Computed values

formula	method	interfacial energy σ [J m⁻²]
F-terminated diamond(110) contacted by NbC	DFT (r2SCAN)	-2.67
AlGaN<sub>2</sub>(10-10) contacted by Ti<sub>3</sub>Pt	DFT (r2SCAN)	-0.36